Calculated properties

crystal; case; functional; remark; instantaneous slab kinetic energy (t = 1 fs) [eV]; instantaneous slab kinetic energy (t = 6 fs) [eV]; instantaneous slab kinetic energy (t = 11 fs) [eV]; instantaneous slab kinetic energy (t = 16.4 fs) [eV]; instantaneous slab kinetic energy (t = 21.8 fs) [eV]; instantaneous slab kinetic energy (t = 27.8 fs) [eV]
F/Si(100) at a coverage of 13.5 atoms/nm² (starting from the clean p(2×2) buckled-dimer surface); one impact of a neutral 35 eV Ar atom, perpendicular incidence, aimed 0.1 Å off the highest Si atom, path 1.30 Å from F (0.8 Å above the top) and 1.50 Å from F (0.6 Å above the top), substrate at 0 K, depths from the host's highest atom, positive downward, negative above; r2SCAN molecular dynamics; one trajectory, not a mean; 0.00; 0.00; 0.04; 1.22; 9.84; 20.60